DFT results

single Ge adatom on clean InAs(110) by r²SCAN+rVV10 -> distance to the nearest In atom (at its lowest site) 2.55 Å, height above the clean surface's outermost atom (at its lowest site) -0.04 Å, Bader charge (at its lowest site) 0.21 e, magnitude of its Hirshfeld spin moment (at its lowest site) 0.00 μB
4H-SiC:Pb (P63mc, [Pb] = 3.0×10²¹ cm⁻³, 6.25% of C sites), neutral dopant in a periodic supercell, hexagonal site with 4 Si neighbors, undoped r2SCAN lattice parameters, 3m site symmetry, without SOC by TASK on r²SCAN geometries (remark: not checked against measurements; the structure may be peculiar to so small a cell; another form is close in energy, and other methods may prefer it; the doped cell is a semimetal) -> shift on doping of the lowest level into which the valence band edge splits -0.351 eV, spectral weight of the lowest level into which the valence band edge splits 70 %, shift on doping of the second-lowest level into which the valence band edge splits 3.573 eV, spectral weight of the second-lowest level into which the valence band edge splits 7 %